formula; case; method; remark; result
hydroxylated α-cristobalite SiO2(101) (single silanols, 4.9 OH/nm²); "reaction O-AlH2(NMe3)* + H2O → O-AlH(OH)(NMe3)* + H2 (co-reactant's ligand exchange; following O-H* + AlH3(NMe3) → O-AlH2(NMe3)* + H2; the grafted Al is bonded to one O of the surface), in-plane supercell area of 1.63 nm²"; rev-vdW-DF2//r²SCAN+rVV10; "r2SCAN+rVV10 missed its lab check on barriers; a higher saddle may lie on the way"; "E_a (from the adsorbed state) 0.53 eV; E(TS) − E(separated reactants) -0.21 eV; reverse barrier from the adsorbed products 1.35 eV"
Ge(100) (2×1) surface with two H per dimer, one on each dimer atom; reaction Ge-H* + ZrCl4 → Ge-Cl* + ZrHCl3 (ligand's swap with surface hydrogen), A = 1.28 nm² per surface cell; RPBE//r²SCAN+rVV10; not checked against measurements; "activation barrier from the adsorbed state 0.96 eV; apparent barrier referenced to separated reactants 1.46 eV; reverse barrier from the adsorbed products 0.04 eV; overall energy barrier including desorption (largest rise from any state to a later one) 1.46 eV"